First-principles data

We ran harmonic transition-state theory on RPBE//rev-vdW-DF2 on the carbon-depositing step COH* → OH* + C* on aluminum-terminated Al3Ti(110) (remark: a lower minimum than the products' lies just after the saddle) and found that its log10 of the backward rate constant in site⁻¹ s⁻¹ at 300 °C and unit coverages is -1.5.
We ran rev-vdW-DF2 on an adlayer of chd on Rh(111) (1.01 nm² cell, chd: 1,3-cyclohexadiene) and found that its work function at a coverage of 1.0 per nm² is 4.44 eV, its mean Bader charge per adsorbate at 1.0 per nm² is -0.10 e, its work function at a coverage of 2.0 per nm² is 4.01 eV, its mean Bader charge per adsorbate at 2.0 per nm² is -0.20 e, its work function at a coverage of 3.0 per nm² is 3.76 eV and its mean Bader charge per adsorbate at 3.0 per nm² is -0.26 e.
When AgLi2Sn in F-43m is calculated with r²SCAN + Boltzmann transport (remark: this method missed its lab check), the intrinsic (phonon-limited) resistivity ρ at 295 K is 8.99 micro-ohm cm, the intrinsic (phonon-limited) resistivity ρ at 373 K is 11.6 micro-ohm cm and the intrinsic (phonon-limited) resistivity ρ at 673 K is 21.5 micro-ohm cm.
When the second transition state in the aqueous cleavage of the Si-O bond of Si(CH3)(OH)2-OSiH3 (a cluster model of a low-k organosilicate) by HF (3 further explicit waters, etchant at 1 mol/L, associative path; at this point: H transfer) is calculated with B3LYP-D4/C-PCM, the r(Si–O_leaving) is 1.913 Å and the modulus of the imaginary frequency ωi is 507 1/cm.
When the gas-phase dissociative ionization e⁻ + MoCp2(OH) → MoCp(OH) + Cp⁺ + 2 e⁻ is calculated with PBE0-D3(BJ)//ωB97X-D3(BJ) (remark: not checked against measurements), the thermochemical threshold at 0 K is 11.35 eV.
When the reaction C3H9Si* + H2 → C3H10Si + H* at a full inhibitor layer of (dimethylamino)trimethylsilane (bound by SiMe3(NMe2) + H* → SiC3H9* + C2H7N; 0.7 per nm²) on methylated amorphous SiO2 (a model of SiOCH), with 2.8 Si-CH3 and 1.4 OH per nm² (1.45 nm² cell, gas at 10 Pa) is calculated with transition-state theory on rev-vdW-DF2//r²SCAN+rVV10 (remark: r2SCAN+rVV10 missed its lab check on layers' densities and losses; one patch of a glass that a learned potential made; the slab may have a lower form), the base-10 logarithm of the per-site net rate in s⁻¹ at 150 °C, assuming no competing reactions is -27.5, the base-10 logarithm of the per-site net rate in s⁻¹ at 250 °C, assuming no competing reactions is -21.7, the base-10 logarithm of the per-site net rate in s⁻¹ at 350 °C, assuming no competing reactions is -17.8 and the base-10 logarithm of the per-site net rate in s⁻¹ at 450 °C, assuming no competing reactions is -15.0.
We ran rev-vdW-DF2 on an ordered monolayer of the phosphonic acid C12H11O3P (R-PO(OH)2 → RPO3H* + H*, R = biphenyl-4-yl, H* on a surface anion) on bare α-Al2O3(0001) slab (remark: this kind of calculation missed its lab check; at one density or more, protons moved, so the layer isn't quite the equation's product; at one density or more, includes a rearrangement of the surface) and found that its surface density that minimises the energy per adsorbed molecule (2.56, 3.41 and 5.11 compared) is 2.56 molecules/nm².
When MoBr4(g) → Mo(s) + 2 Br2(g) is calculated with rev-vdW-DF2 (remark: this method missed its lab check, putting depositions too far uphill), the electronic energy change of the reaction, ΔE is 2.59 eV, the Gibbs free energy of reaction at 200 °C and 1 bar partial pressure of each gas is 2.11 eV, the Gibbs free energy of reaction at 300 °C and 1 bar partial pressure of each gas is 2.02 eV and the Gibbs free energy of reaction at 400 °C and 1 bar partial pressure of each gas is 1.93 eV.
We ran ωB97M-V//ωB97X-D3(BJ) on the gas-phase dissociative ionization e⁻ + Sc(MeCp)3 → Sc(MeCp)2 + MeCp⁺ + 2 e⁻ (remark: not checked against measurements; a ground state's spin is unsure) and found that its thermochemical threshold at 0 K is 11.00 eV.
We ran ωB97M(2)//PBE0-D3(BJ) on the gas-phase reaction AsH2(nPr) → AsH3 + propene (remark: not checked against measurements) and found that its reaction enthalpy change, ΔH_rxn (298 K) is 89.9 kJ/mol.
When the reaction Cu(dmap)2* → Cu(CH3N(CH3)CH2C(CH3)O)(dmap)* + H* on Al-terminated θ-CuAl2(001) precovered with 21.9 Cu per nm² (1.83 nm² cell, dmap: 1-dimethylamino-2-propoxide) is calculated with optB88-vdW//rev-vdW-DF2 (remark: the same calculation in rev-vdW-DF2 missed its lab check on clean surfaces' barriers; the layer has a lower arrangement that the search missed; the barrier may be far too high, as the path may not begin at the reactant's lowest pose; the surface itself rearranges; the layer rearranges into a lower form than its reference; the layer is metastable; it binds differently on the clean surface), the transition-state destabilisation relative to the clean surface, both energies referenced to the gas (positive = less stable) is 0.62 eV.
We ran rev-vdW-DF2 on the (111) face of iridium with one magnesium atom incorporated substitutionally in its first atomic layer and found that its z(Mg) − z(top atoms of clean surface) is 0.53 Å, its Mg offset from the lattice site is 0.53 Å, its shortest d(Mg–Ir) is 2.82 Å, its Bader charge of the magnesium atom is 1.50 e and its maximal displacement magnitude among host atoms is 0.04 Å.
We ran r²SCAN+rVV10 on the etch step HBr(g) → Br (on 4 Nb) + H (on 3 Nb) (HBr breaking its H-Br bond) on adsorbate-free Nb(110) (1.23 nm² cell) and found that its difference in zero-point vibrational energy between the product and the separated reactants is 0.04 eV.
We ran DFT (r2SCAN) on an O atom (bonded to 1 In, 1 Ga and 1 Zn; 2.75 Å from the defect) at an O vacancy holding one H (charge -1; as H on metal; the missing O was bonded to 2 In and 1 Zn; nearest metals In at 2.1 Å, In at 2.1 Å, Zn at 2.2 Å, Zn at 2.7 Å and Zn at 3.6 Å) in InGaZnO4 (amorphous, low density, 4.75 g/cm³) (remark: not checked against measurements; a learned potential made the glass; metals trap two of the electrons, and in HSE06 such forms are almost never as stable as charge +1; without the cell's charged background, about 0.2 eV higher per unit of positive charge; with the core hole its sign may differ) and found that its ΔEB(O 1s, initial state) with respect to the pristine-film O average is -0.20 eV and its O 1s binding energy shift without final-state effects, relative to the same atom in the absence of the defect is 0.08 eV.
We ran rev-vdW-DF2 on layer of C adatoms on the (10-11) surface of Ru (0.93 nm² cell) and found that its E_form per adsorbate (mean, 1.1 nm⁻², reference states CH4(g), H2(g)) is 0.50 eV, its E_form per adsorbate (mean, 4.3 nm⁻², reference states CH4(g), H2(g)) is 0.75 eV, its E_form per adsorbate (mean, 5.4 nm⁻², reference states CH4(g), H2(g)) is 0.92 eV and its E_form per adsorbate (mean, 7.6 nm⁻², reference states CH4(g), H2(g)) is 1.23 eV.
When an isolated He⁰–Sb⁰ atom pair (lowest electronic state found, relative to the separate atoms) is calculated with scalar-relativistic CCSD(T) (remark: not checked against measurements), the interatomic potential energy U(r) at r = 0.8 Å is 58.31 eV, the interatomic potential energy U(r) at r = 0.9 Å is 37.12 eV, the interatomic potential energy U(r) at r = 1 Å is 23.84 eV, the interatomic potential energy U(r) at r = 1.1 Å is 15.57 eV, the interatomic potential energy U(r) at r = 1.2 Å is 10.41 eV and the interatomic potential energy U(r) at r = 1.3 Å is 7.196 eV.
We ran rev-vdW-DF2 on solid Ta(acac)(OEt)4 (molecular crystal, space group P21/c, 4 formula units per primitive cell) (remark: this method missed its lab check on differences between like compounds; this functional's sublimation energies depend on the pseudopotentials) and found that its magnitude of the static lattice energy (vibrations neglected) is 132.2 kJ/mol, its estimated sublimation enthalpy ΔH_sub at 298 K (static ΔE_sub − 2RT) is 127.2 kJ/mol, its intermolecular cohesive energy (molecules fixed in their crystal conformation) is 140.2 kJ/mol and its negative of the monomer deformation energy in the crystal (−E_def) is -8.0 kJ/mol.
When the reaction C2H6* → 2 CH3* on Si-terminated ZrSi2(021) (axes c < a < b) is calculated with harmonic transition-state theory on rev-vdW-DF2 (remark: this method missed its lab check on barriers), the log10(k1/s⁻¹), forward step, T = 200 °C is -9.4, the log10(k1/s⁻¹), forward step, T = 300 °C is -5.6, the log10(k1/s⁻¹), forward step, T = 400 °C is -2.9, the log10 of the backward rate constant in site⁻¹ s⁻¹ at 300 °C and unit coverages is -15.1 and the reactive sticking coefficient at 300 °C (log10) is -17.8.
When the gas-phase reaction TeCl(OH) → TeCl + OH is calculated with a collision-limit estimate on ωB97M(2)//PBE0-D3(BJ) (remark: not checked against measurements; spin-orbit coupling is treated only roughly), the upper limit of log10 k∞ (k∞ in s⁻¹) at 200 °C is -13.2, the upper limit of log10 k∞ (k∞ in s⁻¹) at 300 °C is -8.0 and the upper limit of log10 k∞ (k∞ in s⁻¹) at 400 °C is -4.4.
We ran r²SCAN+rVV10//rev-vdW-DF2 on dissociation of adsorbed SiF2 into SiF* and F* on Si-terminated NiSi2(111) (remark: the same calculation in rev-vdW-DF2 missed its lab check) and found that its ETS − EIS, with the adsorbed reactant as initial state is 0.60 eV and its ETS − E(gas-phase reactant) is -1.19 eV.
We ran rev-vdW-DF2//r²SCAN+rVV10 on the reaction Ru(tmm)(CO)3 → Ru(tmm)(CO)2* + CO (Ru(tmm)(CO)3 = tricarbonyl(trimethylenemethane)ruthenium) at a full inhibitor layer of (dimethylamino)trimethylsilane (bound by SiMe3(NMe2) + H* → SiC3H9* + C2H7N; 2.5 per nm²) on disordered RuO2 layer on Ru(0001), with 3.8 OH per nm² (a model of ruthenium's native oxide) (1.57 nm² cell) (remark: not checked against measurements; a surface atom is drawn up, over an unknown barrier; its electronic state is in doubt; one patch of a glass that a learned potential made) and found that its net reaction energy with reactants and products at infinite separation is 1.93 eV.
When gaseous Te(NMe2)(OH)⁺ (doublet, cation of: (dimethylamido)(hydroxo)tellurium) is calculated with ωB97X-D3(BJ), the net Hirshfeld charge on the Te atom is 0.70 e, the Hirshfeld (stockholder) charge on the dimethylamido moiety is 0.33 e, the q_Hirshfeld(OH) is -0.02 e, the net Hirshfeld spin population at the Te site is 0.46, the Hirshfeld spin population on the dimethylamido ligand is 0.51 and the Hirshfeld Nα − Nβ for the hydroxo ligand is 0.03.
When an O atom (bonded to 1 In and 2 Ga; 3.38 Å from the defect) at interstitial H (charge -1; as a hydroxyl; nearest metals In at 2.4 Å, In at 2.4 Å, In at 2.5 Å, In at 2.9 Å and Ga at 3.0 Å) in amorphous In-Ga-Zn-O (In:Ga:Zn = 4:1:1) is calculated with HSE06 on r²SCAN geometries (remark: such values missed their lab check; a learned potential made the glass; metals trap two of the electrons, and in HSE06 such forms are almost never as stable as charge +1; includes a lasting rearrangement of the glass), the ¹⁷O quadrupolar coupling constant C_Q is 5.37 MHz.
We ran optB88-vdW//r²SCAN+rVV10 on the reaction RuCpEt(CO)2 → Ru(C5H5)(CO)2* + Et* (RuCpEt(CO)2 = dicarbonyl(cyclopentadienyl)(ethyl)ruthenium) on bare platinum(111) (1.07 nm² cell) (remark: not checked against measurements; its electronic state is in doubt) and found that its E(adsorbed products) − E(separated reactants) is -3.13 eV.